First-principles data

| formula | symmetry | case | functional | direction-averaged surface stress (tensile positive) [N/m] |
|---|---|---|---|---|
| orthorhombic Pr₂Ni₂Sn | Immm, orthorhombic | (101)-oriented surface, outermost layer half a plane of Sn, subsurface Pr | DFT-r2SCAN | 1.5 |
| LaNiO3 | R-3c | (10-14) surface, ending in O over LaNiO | DFT-r2SCAN | 1.0 |
| orthorhombic LaNiSi₂ | Cmcm, orthorhombic | (110)-oriented surface, outermost layer La, subsurface Si | DFT-r2SCAN | 1.7 |
| CdC10N2H8I2 | Cmmm | (021) surface, ending in 4 H over C4I | r2SCAN+rVV10 | 0.1 |
| monoclinic Rb₂C₆O₄Br₂·2H₂O | P2₁/c, monoclinic | (111̄)-oriented surface, outermost layer Br (out of BrH), subsurface half a plane of Rb₂O₂, H (out of BrH) and OH | r2SCAN+rVV10 | -0.2 |
| YSc2AlC | P4/mmm | (101) surface, ending in half a plane of YSc over ScAlC | DFT-r2SCAN | 1.5 |
| tetragonal EuRhSi₃ | I4mm, tetragonal | (100)-oriented surface, outermost layer EuRhSi₃, subsurface EuRhSi₃ | DFT-r2SCAN | 1.7 |
| Bi2Cu3O8 | P21/c | (001) surface, ending in half a plane of Cu2O4 over BiO2 | DFT-r2SCAN | 0.6 |